DFT results

At the r2SCAN+rVV10 level, VS$_2$ (Fmm2) shows a field gradient Vzz (V) of -5.94 ×10²¹ V/m², a field gradient's asymmetry (V) of 0.01, a quadrupole coupling size (V) of 7.47 MHz, a highest NQR line (V) of 1.60 MHz, a field gradient Vzz (S) of -5.22 ×10²¹ V/m² and a field gradient's asymmetry (S) of 0.01.

According to r²SCAN, HfCuGa$_2$ (Cmcm) has a unscreened plasma energy of free electrons of 3.87 eV, a least unscreened plasma energy over polarisations of 3.61 eV, a lowest plasmon of 14.90 eV, a sunlight absorbed by an opaque piece of 46 %, a daylight through a 10 nm film of 24 % and a width of hyperbolic range of 0.00 eV.

At the r²SCAN level, CaPtAgAl$_5$ (Imm2) shows an interband ε2 (3 eV) of 16 and an interband ε2 (5 eV) of 4.7.

According to r2SCAN+rVV10, AcAlI (P-3m1) has a site moments (Ac) of 0.07 μB.